DFT results

formula & case & theory & remark & mean length of the stretching bonds [Å] \\
\hline
α-cristobalite SiO$_2$(101) with a single-silanol density of 4.9 nm⁻² & band of the O-H stretch of weakly hydrogen-bonded OH bonded to Si (one mode per cell) at the reacting site after the step O-HfI3* + H → O-HfI2* + HI (earlier: HfI4 binds at O-H and loses I as HI), simulation cell of 1.6 nm² & PBEsol & the product may have lower forms & 0.989 \\